crystal & space group & theory & remark & net magnetic moment [μB per atom] \\
\hline
CoFe$_{2}$Mn & P-6m2, hexagonal & DFT (PBE) & doubtful & 0.60 \\